Simulation summary

crystal & space group & case & functional & computed electronic band gap [eV] \\
\hline
Al$_3$NiPtRu & P4mm & (110) surface, 8.6 Å slab & HSE06 & 0.00 \\
Al$_2$Ga$_3$N$_3$P$_2$ & R3m & (11$\bar{2}$0) surface, 5.1 Å slab & PBEsol & 0.78 \\
L12 Ni$_3$Pt & Pm$\bar{3}$m & (311) surface, 5.4 Å slab & HISS & 0.00 \\
AgBaBiSe$_3$ & P2$_1$/m & (010) surface, 4.3 Å slab & PBEsol & 1.58 \\